Simulation summary

Compound & Symmetry & Case & Method & Remark & Result \\
\hline
MgO2 & Pa-3 & As substituting for Mg, 1 in 16 & GGA-PBEsol & doubtful: the cell's symmetry or starting geometry may have kept it from a lower structure & maximum atom-resolved spin moment 0.060 μB \\
Ga3Zn4Sr2Ge & C222 & neutral gallium vacancy (4-fold site), 30-atom simulation cell, with respect to the elemental phases & r²SCAN & - & E_f 0.57 eV \\
ZnAgMg2Ba & I4mm & - & MS0 & - & DOS within ~0.2 eV of E_F 0.681 states/eV per atom \\
SrFeB & P4/nmm & (100) surface, 5.5 Å film & GGA-PBEsol & - & electron work function 3.07 eV \\
Fe3Ge & Pm-3m & (311) surface, 5.4 Å film & HSE06 & - & magnetic moment per atom 2.13 Bohr magnetons per atom \\
CdTlSbBr6(11-20) slab & P312 & 14.3 Å slab & HISS & - & ionisation energy 7.38 eV \\
In2La3Ge(10-10) slab & P-3m1 & 18.6 Å slab & vdW-DF3-opt1 & doubtful: it includes the strain energy of another functional's geometry & specific surface energy 1.03 J m-2 \\
ordered In0.75Ga0.25As & Amm2 & - & HSE06 & - & enthalpy of formation -0.30 eV per atom \\
Sn2TeS6 & P-31m & - & rVV10 & - & enthalpy of formation -0.34 eV per atom \\
Y2Sc5AlN8 & C2/m & P substituting for N (next to 4 Sc and 2 Y), 1 in 16 & r²SCAN & - & energy of substitution 3.39 eV \\
Au3NiAs8 & R-3 & - & r²SCAN & - & enthalpy of formation -0.07 eV per atom \\
CsHSe & R3m & (11-20) surface, 8.4 Å film & GGA-PBEsol & - & vertical distance between the film's topmost and bottommost nuclei 6.640 Å; shortest nearest-neighbor distance 1.482 Å \\
In2AlGa2P4As & Cm & - & PET-OMAD-S (machine-learned potential) & - & enthalpy of formation -0.33 eV per atom \\
RuCo2PtAl4 & R-3m & - & MACE-MPA-0 (machine-learned potential) & - & bulk elastic modulus 186 GPa \\
ordered AgTe0.5S0.5 & Pc & neutral silver vacancy (next to 3 Ag, 2 S and 1 Te), supercell of 32 atoms & LMBJ & - & theoretical maximum gap around the Fermi energy 0.738 eV; theoretical energy of the lowest unoccupied state relative to the highest occupied state 0.000 eV \\
MnLiKCl6 & P312 & - & HSE06 & - & theoretical maximum gap around the Fermi energy 2.398 eV; theoretical energy of the lowest unoccupied state relative to the highest occupied state 2.398 eV; maximum atom-resolved spin moment 3.243 μB \\
Li2SiTeO6 & R3 & tantalum on the tellurium site, site fraction 1/7 & HSE06 & - & theoretical maximum gap around the Fermi energy 4.865 eV; theoretical energy of the lowest unoccupied state relative to the highest occupied state 0.718 eV; total spin magnetic moment of the cell 1 μB; maximum atom-resolved spin moment 0.172 μB \\
LaIr4Ge6 & - & (001) film, about 9 Å thick (on the ordered crystal's own axes), with Sn for the outermost Ge & GGA-PBEsol & - & DOS within ~0.2 eV of E_F 0.551 states/eV per atom \\
TaSe2 (tantalum diselenide) & Cmce & two-dimensional crystal, thickness 1 layer & r2SCAN+D3(BJ) & - & energy of cleavage 0.42 J m-2 \\
CuSi2P3 & Cm & sulfur on the phosphorus site (next to 2 Cu and 2 Si), site fraction 1/15 & HSE06 & - & theoretical maximum gap around the Fermi energy 0.442 eV; theoretical energy of the lowest unoccupied state relative to the highest occupied state 0.000 eV \\
AlRu3Ta4(110) slab & P4/mmm & 8.5 Å slab & r²SCAN & - & specific surface energy 2.14 J m-2 \\
orthorhombic cadmium orthostannate & - & - & LC-ωPBE & - & theoretical maximum gap around the Fermi energy 7.451 eV; theoretical energy of the lowest unoccupied state relative to the highest occupied state 7.451 eV \\
Zn6Mg2Cs2AsP5 & Fmm2 & - & LDA & doubtful: it includes the strain energy of another functional's geometry & mixing enthalpy with respect to Pmm2 CsMgZn3As3 and Pmm2 CsMgZn3P3 7.498 meV atom⁻¹ \\
Ag5Pt3Ni & Imm2 & - & GGA-PBEsol & - & V/N 15.4 Å³/atom \\
In5GaN3PAs2 & Cm & - & GGA-PBEsol & - & DOS within ~0.4 eV of E_F 0.131 states/eV per atom; mixing enthalpy with respect to P31m In6N3PAs2 and P31m Ga6N3PAs2 -38.43 meV atom⁻¹ \\
Sn4Cu(101) slab & P4/nbm & 4.3 Å slab & r2SCAN+SOC & - & electron work function 4.43 eV \\
NaAsS2 & Cc & neutral sodium vacancy, 32-atom simulation cell, with respect to the elemental phases & vdW-DF-cx & doubtful: it includes the strain energy of another functional's geometry & E_f 3.78 eV \\
spinel ZnGa2O4 & Fd-3m & Se substituting for O, 1 in 16 & GGA-PBEsol & - & theoretical maximum gap around the Fermi energy 0.990 eV; theoretical energy of the lowest unoccupied state relative to the highest occupied state 0.990 eV \\
Pd2RbF5 & Imma & neutral palladium vacancy (4-fold site), supercell of 32 atoms & HISS & - & DOS within ~0.4 eV of E_F 0.012 states/eV per atom \\
CaKRbH4(100) slab & I4mm & 8.8 Å slab & HSE12s & doubtful: it includes the strain energy of another functional's geometry & specific surface energy 0.27 J m-2 \\
corundum-type Ti2O3 & R-3c & F substituting for O, 4.17% F & r²SCAN & - & lattice constant a 5.105 Å; c-axis lattice parameter 13.80 Å; doped-site bond distance d_avg, averaged over the 4 nearest neighbours 2.175 Å; change in average atomic volume 0.669 % \\
Zr3CN2 & P-6m2 & neutral zirconium vacancy (site 3 of 4), 36-atom simulation cell, with respect to the elemental phases & r²SCAN & - & E_f 7.94 eV \\